DFT-r2SCAN gives adsorbed atomic W on the W(321) surface (bcc phase) (bulk-truncated surface) (remark: this method missed its lab check; a lower path may exist) a migration barrier across [-111] of 2.34 eV and a sum of the formation and migration energies for diffusion across [-111] of 3.14 eV.
RPBE predicts that a vacant Al site on the Al/Rh-terminated (211) facet of RhAl (structure type CsCl) (bulk-truncated surface) (remark: the same calculation in r2SCAN missed its lab check on pure metals' adatoms; this ideal face wouldn't be stable in equilibrium) has an energy barrier to migration parallel to [01-1] of 1.57 eV, a diffusion activation energy Q = E_f + Em along [01-1], stoichiometric crystal at 300 °C of 2.59 eV, a migration barrier across [01-1] of 2.68 eV and a diffusion activation energy Q = E_f + Em across [01-1], stoichiometric crystal at 300 °C of 3.71 eV.
DFT-r2SCAN predicts that N_i migration in Au (space group Fm-3m) (path: the lowest for long-range travel) has a migration barrier of 0.67 eV.
DFT-r2SCAN gives Cl_i migration in cubic GaP (path: the lowest for long-range travel, charge +1) (remark: not checked against measurements) a migration barrier of 1.13 eV.
DFT-r2SCAN predicts that Au migration by the vacancy mechanism in HfN (space group Fm-3m) (on N's site, paired with a vacancy of N) (remark: not checked against measurements; activation energies built on it missed their lab check) has an Em (3D) of 3.46 eV and a highest transition-state energy among the impurity hops, referenced to the ground-state impurity–vacancy complex of 3.46 eV.
HSE06 on r2SCAN geometries gives Ni_i migration in Mo2N (molybdenum nitride) (space group I41/amd) (remark: not checked against measurements; the host's order may not be its lowest; the perfect host can distort, which makes this less sure; a lower, rearranged form of the interstitial may be missing; a hybrid on so coarse a k-mesh is unreliable in a metal) an Em (3D) of 1.98 eV.
optB86b-vdW on r2SCAN geometries gives Ru migration by the vacancy mechanism in Zr (space group P63/mmc) (on Zr's site, paired with a vacancy of Zr) (remark: not checked against measurements) a migration energy in the (001) plane of 0.91 eV, a highest transition-state energy among the impurity hops, referenced to the ground-state impurity–vacancy complex of 0.91 eV and a binding energy of the solute–vacancy pair (positive values mean binding) of 0.28 eV.
DFT-PBEsol gives the Al monovacancy on the mixed Al–Lu termination of L1_2-ordered Al3Lu(100) (non-reconstructed surface, lowest-γ termination) (remark: the same calculation in r2SCAN missed its lab check on pure metals' adatoms) a migration barrier of 2.49 eV and an E_f + Em, stoichiometric, 300 °C of 3.68 eV.
DFT-HSE06 gives Cr migration by the interstitial mechanism in β-Si3N4 (space group P63/m) (path: the lowest for long-range travel along one line, charge +1) (remark: not checked against measurements) a migration barrier of 0.11 eV and a pressure derivative of the migration barrier, dE_m/dP of 0.1 Å3.
DFT-r2SCAN predicts that Ta diffusion via vacancies in Al3Sc intermetallic (space group Pm-3m) (occupying the Al lattice site, associated with a missing Al atom) (remark: not checked against measurements; sensitive to the numerical settings; activation energies built on it missed their lab check) has an Em (3D) of 1.55 eV and a highest transition-state energy among the impurity hops, referenced to the ground-state impurity–vacancy complex of 1.55 eV.
DFT-PBEsol predicts that diffusion of the Ir vacancy in bulk IrAl (remark: the same calculation in r2SCAN missed its lab check) has a migration energy of 4.57 eV.
DFT-r2SCAN predicts that Si–vacancy pair on the Ti sublattice in TiSi (titanium silicide) (space group Pnma) (remark: this method missed its lab check on diffusion in compounds; its lowest form is 2 × Ti vacancy plus Si interstitial; a lower path may exist; uses lower magnetic states in which it wasn't relaxed) has a migration energy along a of 3.35 eV, an activation energy for diffusion along a (formation + migration), stoichiometric crystal at 300 °C of 9.05 eV, an energy of the saddle point for a-axis diffusion above the unreconstructed defect configuration of 3.32 eV, a b-axis migration barrier of 2.48 eV, an activation energy Q for diffusion ∥ b, defect formation energy plus migration barrier, stoichiometric compound at 300 °C of 8.18 eV and a migration energy along b, referenced to the lowest-energy metastable state on the migration path of 2.40 eV.
DFT-r2SCAN gives K_i migration in monoclinic ZrO2 (space group P21/c) (path: the lowest for long-range travel along one line, charge +1) (remark: not checked against measurements) a migration barrier of 2.08 eV.
DFT-HSE06 predicts that As_i migration in hexagonal GeO2 (path: the lowest for long-range travel along one line, charge +3) (remark: not checked against measurements) has a migration barrier of 0.98 eV.
optB86b-vdW on r2SCAN geometries gives Pt diffusion via vacancies in TiAl3 intermetallic (space group I4/mmm) (occupying the Al lattice site, associated with a missing Al atom) (remark: not checked against measurements; an upper bound; activation energies built on it missed their lab check) a migration energy in the (001) plane of 1.47 eV, an upper bound on the barrier to 3D long-range migration, Em of 1.87 eV and a highest transition-state energy among the impurity hops, referenced to the ground-state impurity–vacancy complex of 1.50 eV.
DFT-HSE06 predicts that H migration by the interstitial mechanism in 4H-SiC (space group P63mc) (path: the lowest for long-range travel within one plane, charge -1) (remark: not checked against measurements) has a migration barrier of 2.53 eV.